* (11-20)-oriented trigonal CdAs2O6 surface (No. 162), 4.9 Å film: DFT-PBEsol EA 5.40 eV
* monoclinic Hf2TiS6 (No. 12): DFT-r2SCAN calculated minimum direct energy gap 0.674 eV
* (11-20)-oriented trigonal Pb3C2Ge surface (No. 156), 7.8 Å film: DFT-PBE (remark: doubtful: it includes the strain energy of another functional's geometry) surface energy 0.50 J m-2
* orthorhombic Ti3MoSi8 (No. 21), V_Si^{0} (next to 5 Si and 5 Ti), 36-atom cell, from the pure elements: MACE-MPA-0 (machine-learned potential) E_f 1.90 eV
* A15 Ti3Hg (No. 223), Hg_Ti^{0}, 32-atom cell, Ti-rich: DFT-PBE E_f 1.63 eV
* Cd2SeTe (P3m1), (11-20) surface, 4.4 Å film: SCAN E_vac − E_VBM 5.94 eV
* rhombohedral AgCrSeTe (No. 160): DFT (LDA) cell volume per atom 21.4 Å³ per atom
* edgarbaileyite (Hg6Si2O7), nanosheet, 2 layers: HSEsol calculated Eg 2.63 eV